ωB97X-D3(BJ) run on gas-phase protolytic ligand exchange between RuCl4 and (CH3)3CNH2 forming Ru((CH3)3CNH)Cl3 and HCl (remark: a ground state's spin is unsure) finished: change in entropy from reactants to products at 298 K and 1 bar = -17.7 J/(mol K), ΔZPE of reaction = -10.4 kJ/mol
ωB97X-D3(BJ) run on the gas-phase ligand exchange ScCl3 + Si(CH3)3(N(CH3)2) → Sc(N(CH3)2)Cl2 + SiCl(CH3)3 finished: change in entropy from reactants to products at 298 K and 1 bar = -0.3 J/(mol K), ΔZPE of reaction = -0.9 kJ/mol